Calculated properties

inward diffusion of P at the Mo(110) surface, 1.8 P atoms/nm², from its most stable site on the surface to that up to 2.15 Å deep
functional: RPBE + harmonic transition-state theory on rescaled rev-vdW-DF2 geometries and vibrations
remark: not checked against measurements; the saddle leads to a state with a displaced host atom
log10 of the rate constant in s⁻¹ (200 °C): -55.3
log10 of the rate constant in s⁻¹ (300 °C): -43.5
log10 of the rate constant in s⁻¹ (400 °C): -35.2

outward diffusion of O at the Si/Ti-terminated Ti5Si3(0001) surface, the most weakly bound atom of an adsorbed layer of 10.4 O atoms/nm² (5 per cell), with the others left on the surface, from its most stable site up to 2.15 Å deep to that on the surface
functional: r²SCAN+rVV10 + harmonic transition-state theory on rescaled rev-vdW-DF2 geometries and vibrations
remark: not checked against measurements; the slab may have a lower magnetic state; the saddle leads to a state with another adatom moved
log10 of the rate constant in s⁻¹ (200 °C): -14.9
log10 of the rate constant in s⁻¹ (300 °C): -10.1
log10 of the rate constant in s⁻¹ (400 °C): -6.7

a-ZrSiO4, reaction Si-O + NH3 → Si-NH2 + H-O of one molecule with one Si-O bond, attack on Si with 4 O ligands, at one bond of length 1.64 Å selected for a low TS, leaving O attached to 1 Si and 2 Zr at 100° and 137° relative to the bond
functional: transition-state theory on r²SCAN+rVV10
remark: not checked against measurements; a learned potential made the glass; other bonds change too; may be several orders of magnitude too high; the search is unsure in glasses with a metal; includes the molecule's move from another atom, where it may react more easily; no tunnelling or back reaction
log10 of the rate constant in s⁻¹ (once the molecule is beside the bond, 25 °C): -5.8

a-MgSiO3, reaction Si-O + H2 → Si-H + H-O of one molecule with one Si-O bond, local geometry of one site picked for a low-energy final state: 1.62 Å bond from the attacked Si (4 O ligands) to the leaving O (bound to 1 Si and 2 Mg, angles to the bond 91° and 170°)
functional: transition-state theory on r²SCAN+rVV10
remark: not checked against measurements; a learned potential made the glass; other bonds change too; may be several orders of magnitude too high; the search is unsure in glasses with a metal; includes the molecule's move from another atom, where it may react more easily; no tunnelling or back reaction
log10 of the rate constant in s⁻¹ (once the molecule is beside the bond, 25 °C): -19.5